DFT results

ordered Zr₀.₄Ti₀.₆N (space group #166); r2SCAN; lattice constant a 3.099 angstrom; lattice parameter c 37.95 angstrom
BiPd (space group #194), neutral Pd_Bi defect, 32-atom cell; PBEsol; electronic DOS in a window of about ±0.4 eV centered on the Fermi energy 0.519 states/eV per atom
ordered Zr₀.₅Ti₀.₅Si(100) slab (space group #31), 3.7 Å film; PBEsol; vacuum work function 4.10 eV
NaZnP(100) slab (space group #129), 8.0 Å film; PBEsol; specific surface energy 0.60 J/m²
ordered PtGe₀.₅Si₀.₅, (100) film, about 7 Å thick (on the ordered crystal's own axes), with Pd for the outermost Ge; PBEsol; vacuum work function 4.93 eV
ordered Na₀.₅Li₀.₅GeTaO₅ (space group #5); PBEsol; average electron effective mass 0.64 mₑ
hexagonal gallium nitride, neutral Nᵢ defect, 36-atom cell; PBE+D3(BJ); calculated widest band gap in the vicinity of the Fermi level 0.715 eV; calculated gap between the highest occupied and lowest unoccupied levels 0.000 eV [experiment: undoped GaN (2H, P63mc): band gap 3.39 eV (300 K)]
ZnCd₂Ga₂GeO₈ (space group #8); PBE (remark: doubtful: the cell and its end members may not have kept one structure); energy relative to the composition-weighted average of Cd₃Ga₂GeO₈ and Zn₃Ga₂GeO₈ in their Cm forms -12.32 meV atom⁻¹
ordered In₀.₅Ga₀.₅P (space group #166); PBEsol; electronic DOS in a window of about ±0.2 eV centered on the Fermi energy 0.535 states/eV per atom; mean magnitude of the group velocity on the Fermi surface 7.067 10⁵ m/s
ordered Hg₀.₅Zn₀.₅Se₀.₅Te₀.₅(11-20) slab (space group #160), 4.4 Å film; PBE+D4 (remark: doubtful: it includes the strain energy of another functional's geometry); specific surface energy 0.25 J/m²
β-MoSi2 (space group P6222); AM05 (remark: doubtful: it includes the strain energy of another functional's geometry); ΔH_f -0.63 eV atom⁻¹ [experiment: MoSi2 (I4/mmm): formation enthalpy -31 kcal/mol (298 K)]
Ba2CuO3 (space group Immm), (001) surface, 12.9 Å film; PBEsol; vacuum work function 1.55 eV